r²SCAN+rVV10 predicts that one ruthenium atom on an unsupported, defect-free monolayer of 1H-WS2 (at the saddle point for penetration through the sheet) has a distance from the sheet's mid-plane of 0.65 angstrom, a Bader charge of Ru of 0.22 e, a local magnetic moment on the Ru atom from Hirshfeld partitioning of 0.00 μB, a net spin magnetization of 0 μB, a minimum Ru–S distance of 2.23 angstrom and a minimum Ru–W distance of 2.39 angstrom.

r²SCAN+rVV10 gives Zn adatom on free-standing single-layer 1H-MoS2 with a 21.8° tilt boundary of 5- and 7-fold rings containing Mo-Mo bonds (at the saddle point for penetration through the sheet) a distance from the sheet's mid-plane of 0.00 angstrom, a Bader charge of Zn of 0.25 e, a minimum Zn–S distance of 2.33 angstrom, a minimum Zn–Mo distance of 2.41 angstrom and a deformation energy, E_def, of the 2D sheet of 1.18 eV.

r²SCAN+rVV10 predicts that single Cr atom on freestanding pristine monolayer GaSe (at the saddle point for penetration through the sheet) has a distance from the sheet's mid-plane of 1.41 angstrom, a Bader charge of Cr of 0.77 e, a local magnetic moment on the Cr atom from Hirshfeld partitioning of 3.55 μB, a net spin magnetization of 4 μB, a minimum Cr–Ga distance of 2.31 angstrom and a minimum Cr–Se distance of 2.51 angstrom.

r²SCAN+rVV10 gives single Ni adatom on a free-standing h-BN monolayer containing a single B vacancy (at the saddle point for penetration through the sheet) a distance from the sheet's mid-plane of 0.00 angstrom, a Bader charge of Ni of 1.09 e, a local magnetic moment on the Ni atom from Hirshfeld partitioning of 0.76 μB, a net spin magnetization of 1 μB, a minimum Ni–N distance of 1.72 angstrom and a deformation energy, E_def, of the 2D sheet of 0.82 eV.

r²SCAN+rVV10 gives Ag single atom on suspended monolayer h-BN containing a four-atom vacancy cluster (B + 3 nearest neighbours) (at the saddle point for penetration through the sheet) a distance from the sheet's mid-plane of 0.72 angstrom, a Bader charge of Ag of -0.01 e, a local magnetic moment on the Ag atom from Hirshfeld partitioning of 0.36 μB, a net spin magnetization of 1 μB, a minimum Ag–B distance of 2.32 angstrom and a deformation energy, E_def, of the 2D sheet of 0.46 eV.

r²SCAN+rVV10 predicts that one Ar atom on free-standing monolayer 1H-MoS2 with one Mo vacancy (at the transition state for permeation) has a distance from the midplane of the sheet of 0.01 angstrom, a lateral offset from the center of the defect of 0.00 angstrom, a Bader charge on Ar of -0.09 e, a shortest guest–sheet Ar–S distance of 2.87 angstrom, a shortest guest–sheet Ar–Mo distance of 3.30 angstrom and a pore widening, taken as the average in-plane shift of the nearest atoms away from the guest of 0.27 angstrom.

r²SCAN+rVV10 gives lone Mo atom on a substrate-free pristine 1T-TiS2 single layer (relaxed adsorption geometry) (remark: this method missed its lab check) a distance from the sheet's mid-plane of 2.12 angstrom.

r²SCAN+rVV10 predicts that single Ni atom on free-standing ML 1T-SnS2 with a top-bottom S vacancy pair at the shortest possible separation (relaxed adsorption geometry) (remark: this method missed its lab check) has a distance from the sheet's mid-plane of 0.68 angstrom.

r²SCAN+rVV10 predicts that one Ru atom on suspended single-layer 1H-MoS2 with two adjacent S2 double vacancies, each an empty column (relaxed adsorption geometry) (remark: this method missed its lab check) has a distance from the sheet's mid-plane of 1.75 angstrom.

r²SCAN+rVV10 gives isolated Ta atom on suspended pristine bilayer SiO2 (hexagonal) (at the preferred binding site) a distance from the sheet's mid-plane of 2.55 angstrom, a Bader charge of Ta of 1.46 e, a local magnetic moment on the Ta atom from Hirshfeld partitioning of 2.04 μB, a net spin magnetization of 3 μB, a minimum Ta–O distance of 1.95 angstrom and a minimum Ta–Si distance of 2.61 angstrom.

r²SCAN+rVV10 predicts that one Au atom on free-standing pristine graphene sheet under 4% biaxial tension (relaxed adsorption geometry) (remark: this method missed its lab check) has a distance from the sheet's mid-plane of 2.33 angstrom.

r²SCAN+rVV10 gives one Li atom on free-standing pristine monolayer GaS (at the transition state for passing through) a distance from the sheet's mid-plane of 0.49 angstrom, a Bader charge of Li of 0.87 e, a local magnetic moment on the Li atom from Hirshfeld partitioning of 0.03 μB, a net spin magnetization of 1 μB, a minimum Li–S distance of 2.30 angstrom and a minimum Li–Ga distance of 2.45 angstrom.

r²SCAN+rVV10 gives single Ir atom on freestanding pristine monolayer InSe (at the preferred binding site) a distance from the sheet's mid-plane of 0.00 angstrom, a Bader charge of Ir of -0.84 e, a local magnetic moment on the Ir atom from Hirshfeld partitioning of 0.34 μB, a net spin magnetization of 1 μB, a minimum Ir–Se distance of 2.71 angstrom and a minimum Ir–In distance of 2.75 angstrom.

r²SCAN+rVV10 gives single Cu atom on freestanding pristine monolayer GaSe (at the saddle point for penetration through the sheet) a distance from the sheet's mid-plane of 2.40 angstrom, a Bader charge of Cu of 0.19 e, a minimum Cu–Se distance of 2.36 angstrom, a minimum Cu–Ga distance of 2.51 angstrom and a deformation energy, E_def, of the 2D sheet of 0.48 eV.

r²SCAN+rVV10 gives one Co atom on free-standing monolayer h-BN with a single B vacancy (at the transition state for passing through) a distance from the sheet's mid-plane of 0.00 angstrom, a Bader charge of Co of 1.17 e, a local magnetic moment on the Co atom from Hirshfeld partitioning of 1.64 μB, a net spin magnetization of 2 μB, a minimum Co–N distance of 1.75 angstrom and a deformation energy, E_def, of the 2D sheet of 0.65 eV.

r²SCAN+rVV10 gives Y adatom on free-standing monovacancy graphene (one C atom missing) (relaxed adsorption geometry) (remark: this method missed its lab check) a distance from the sheet's mid-plane of 1.79 angstrom.

r²SCAN+rVV10 gives one ruthenium atom on an unsupported, defect-free monolayer of 1H-MoSe2 (at the saddle point for penetration through the sheet) a distance from the sheet's mid-plane of 0.00 angstrom, a Bader charge of Ru of 0.10 e, a local magnetic moment on the Ru atom from Hirshfeld partitioning of 0.41 μB, a net spin magnetization of 2 μB, a minimum Ru–Mo distance of 2.38 angstrom and a minimum Ru–Se distance of 2.50 angstrom.

r²SCAN+rVV10 gives one In atom on free-standing pristine monolayer 1T-PtSe2 (at its deepest site) a distance from the sheet's mid-plane of 0.99 angstrom, a Bader charge of In of 1.12 e, a local magnetic moment on the In atom from Hirshfeld partitioning of 0.01 μB, a net spin magnetization of 1 μB, a minimum In–Se distance of 2.56 angstrom and a minimum In–Pt distance of 2.58 angstrom.

r²SCAN+rVV10 gives one In atom on free-standing monolayer 1H-MoS2 with one Mo vacancy (at the transition state for passing through) a distance from the sheet's mid-plane of 2.96 angstrom, a Bader charge of In of 0.83 e, a local magnetic moment on the In atom from Hirshfeld partitioning of 0.11 μB, a net spin magnetization of 1 μB, a minimum In–S distance of 2.57 angstrom and a deformation energy, E_def, of the 2D sheet of 0.59 eV.

rev-vdW-DF2 gives one Mg atom on free-standing pristine monolayer 1H-NbS2 (where it lands) (remark: the same calculation in r2SCAN+rVV10 missed its lab check) a distance from the sheet's mid-plane of 2.83 angstrom.

r²SCAN+rVV10 gives one vanadium atom on an unsupported, defect-free monolayer of 1H-MoTe2 (at the preferred binding site) a distance from the sheet's mid-plane of 0.00 angstrom, a Bader charge of V of 0.92 e, a local magnetic moment on the V atom from Hirshfeld partitioning of 0.45 μB, a net spin magnetization of 1 μB, a minimum V–Mo distance of 2.43 angstrom and a minimum V–Te distance of 2.70 angstrom.

r²SCAN+rVV10 predicts that one Ir atom on free-standing monolayer 1H-WS2 with one W vacancy (at the transition state for passing through) (remark: a lower path may be missing) has a distance from the sheet's mid-plane of 0.27 angstrom, a Bader charge of Ir of 0.32 e, a local magnetic moment on the Ir atom from Hirshfeld partitioning of 0.10 μB, a net spin magnetization of 1 μB, a minimum Ir–S distance of 2.25 angstrom and a minimum Ir–W distance of 2.96 angstrom.

r²SCAN+rVV10 gives lone Au atom on a substrate-free pristine 1T-PtS2 single layer (at the saddle point for penetration through the sheet) a distance from the sheet's mid-plane of 1.63 angstrom, a Bader charge of Au of 0.15 e, a local magnetic moment on the Au atom from Hirshfeld partitioning of 0.06 μB, a net spin magnetization of 1 μB, a minimum Au–S distance of 2.28 angstrom and a minimum Au–Pt distance of 2.55 angstrom.

r²SCAN+rVV10 gives one Li atom on free-standing monolayer 1H-MoS2 with a 21.8° tilt boundary of pentagons and heptagons, with S-S bonds (at the transition state for passing through) a distance from the sheet's mid-plane of 0.50 angstrom, a Bader charge of Li of 0.83 e, a minimum Li–S distance of 2.22 angstrom, a minimum Li–Mo distance of 2.48 angstrom and a deformation energy, E_def, of the 2D sheet of 0.57 eV.

r²SCAN+rVV10 gives one V atom on substrate-free graphene with a hexagonal six-atom vacancy whose 6 undercoordinated edge atoms are exchanged for O (at the preferred binding site) a distance from the sheet's mid-plane of 0.26 angstrom, a Bader charge of V of 1.68 e, a local magnetic moment on the V atom from Hirshfeld partitioning of 1.12 μB, a net spin magnetization of 1 μB, a minimum V–O distance of 1.80 angstrom and a minimum V–C distance of 1.91 angstrom.

r²SCAN+rVV10 predicts that single Ag atom on freestanding pristine graphene (at the saddle point for penetration through the sheet) has a distance from the sheet's mid-plane of 0.71 angstrom, a Bader charge of Ag of 0.59 e, a local magnetic moment on the Ag atom from Hirshfeld partitioning of 0.07 μB, a net spin magnetization of 1 μB, a minimum Ag–C distance of 2.02 angstrom and a deformation energy, E_def, of the 2D sheet of 13.89 eV.

rev-vdW-DF2 predicts that one Rh atom on suspended single-layer 1H-TaS2 with two vertically aligned S vacancies, one per face (at the saddle point for penetration through the sheet) has a distance from the sheet's mid-plane of 0.00 angstrom, a Bader charge of Rh of -0.85 e, a local magnetic moment on the Rh atom from Hirshfeld partitioning of 0.00 μB, a net spin magnetization of 0 μB, a minimum Rh–Ta distance of 2.38 angstrom and a deformation energy, E_def, of the 2D sheet of 0.89 eV.

r²SCAN+rVV10 predicts that one Zn atom on free-standing graphene with a six-atom hole (one ring) (where it lands) (remark: this method missed its lab check) has a distance from the sheet's mid-plane of 0.00 angstrom.

rev-vdW-DF2 gives one tungsten atom on an unsupported, defect-free monolayer of 1H-TaS2 (at the saddle point for penetration through the sheet) a distance from the sheet's mid-plane of 1.06 angstrom, a Bader charge of W of 1.01 e, a local magnetic moment on the W atom from Hirshfeld partitioning of 0.00 μB, a net spin magnetization of 0 μB, a minimum W–S distance of 2.20 angstrom and a minimum W–Ta distance of 2.77 angstrom.

r²SCAN+rVV10 gives one Y atom on free-standing monolayer 1H-MoTe2 with two Te vacancies, one in each face and as close as they can be (where it lands) (remark: this method missed its lab check) a distance from the sheet's mid-plane of 2.25 angstrom.

r²SCAN+rVV10 predicts that a single Al atom on unsupported monolayer hexagonal BN with one B vacancy at 2% equibiaxial tensile strain (at the saddle point for penetration through the sheet) (remark: the saddle is unconfirmed) has a distance from the sheet's mid-plane of 0.00 angstrom, a Bader charge of Al of 2.48 e, a local magnetic moment on the Al atom from Hirshfeld partitioning of 0.00 μB, a net spin magnetization of 0 μB, a minimum Al–N distance of 1.71 angstrom and a deformation energy, E_def, of the 2D sheet of 0.47 eV.

rev-vdW-DF2 gives one Pt atom on suspended single-layer 1H-NbS2 with two vertically aligned S vacancies, one per face (at the saddle point for penetration through the sheet) a distance from the sheet's mid-plane of 0.00 angstrom, a Bader charge of Pt of -0.88 e, a local magnetic moment on the Pt atom from Hirshfeld partitioning of 0.00 μB, a net spin magnetization of 0 μB, a minimum Pt–Nb distance of 2.43 angstrom and a deformation energy, E_def, of the 2D sheet of 1.05 eV.